formula; case; method; harmonic wavenumber of the guest with the sheet held still (highest mode) [cm-1]; harmonic wavenumber of the guest with the sheet held still (2nd highest mode) [cm-1]
single Se atom on free-standing h-BN (monolayer), four-atom vacancy of one N and its three neighbours, 6 rim–H terminations; atom at the site where it lands; r2SCAN+rVV10; 208; 112